Simulation summary

* bare monoclinic HfO2(001), ordered monolayer of the carboxylic acid C3H6O2 (R-COOH → RCOO* + H*, R = ethyl, H* on a surface anion): r2SCAN+rVV10 on rev-vdW-DF2 geometries (remark: this kind of calculation missed its lab check; at one density or more, includes a rearrangement of the surface) grafting density that minimizes the energy per molecule (candidates 2.53 and 3.79) 2.53 molecules/nm²
* bare (0001) surface of α-Al2O3, ordered monolayer of the thiol C6H5F9S (R-SH → RS* + H*, R = 1H,1H,2H,2H-perfluorohexyl, H* on a surface anion): BEEF-vdW on rev-vdW-DF2 geometries (remark: this kind of calculation missed its lab check) grafting density σ with minimum energy per molecule (σ = 2.04, 2.56 or 3.41) 2.04 molecules/nm²
* clean copper (111) surface, ordered monolayer of the thiol C6H6S (R-SH → RS* + ½ H2, R = phenyl): optB88-vdW on rev-vdW-DF2 geometries (remark: this kind of calculation missed its lab check; without the metal adatoms that real thiolates bind) grafting density σ with minimum energy per molecule (σ = 3.64, 4.55 or 5.21) 3.64 molecules/nm²
* (101) surface of α-cristobalite SiO2 with a single-silanol density of 4.9 nm⁻², ordered monolayer of the silanetriol C6H8O3Si (O-H* + R-Si(OH)3 → O-Si(OH)2R* + H2O, R = phenyl): optB88-vdW on rev-vdW-DF2 geometries (remark: this kind of calculation missed its lab check; the silanes aren't cross-linked; at one density or more, includes a rearrangement of the surface) grafting density that minimizes the energy per molecule (candidates 2.45 and 4.9) 2.45 molecules/nm²
* β-Si3N4(0001) with OH at 6.0 × 10¹⁴ cm⁻² and NH at 6.0 × 10¹⁴ cm⁻², ordered monolayer of the silanetriol C18H40O3Si (O-H* + R-Si(OH)3 → O-Si(OH)2R* + H2O, R = octadecyl): r2SCAN+rVV10 on rev-vdW-DF2 geometries (remark: this kind of calculation missed its lab check; the silanes aren't cross-linked) grafting density that minimizes the energy per molecule (candidates 2 and 4) 2.00 molecules/nm²
* bare anatase TiO2(101), ordered monolayer of the phosphonic acid C4H11O3P (R-PO(OH)2 → RPO3H* + H*, R = butyl, H* on a surface anion): BEEF-vdW on rev-vdW-DF2 geometries (remark: this kind of calculation missed its lab check; at one density or more, protons moved, so the layer isn't quite the equation's product) grafting density σ with minimum energy per molecule (σ = 2.58, 3.45 or 5.17) 3.45 molecules/nm²
* bare Cu2O(111), ordered monolayer of the thiol C7H8S (R-SH → RS* + H*, R = benzyl, H* on a surface anion): BEEF-vdW on rev-vdW-DF2 geometries (remark: this kind of calculation missed its lab check; a non-stoichiometric surface may be more stable; at one density or more, the molecules pull a cation off the surface, and may etch it; at one density or more, includes a rearrangement of the surface) grafting density that minimizes the energy per molecule (candidates 3.23 and 4.84) 3.23 molecules/nm²
* clean cobalt (0001) surface, ordered monolayer of the alkyne C10H18 (R-C≡CH → RCC* + ½ H2, R = octyl): rev-vdW-DF2 (remark: this kind of calculation missed its lab check) grafting density σ with minimum energy per molecule (σ = 3.81, 4.76 or 5.44) 4.76 molecules/nm²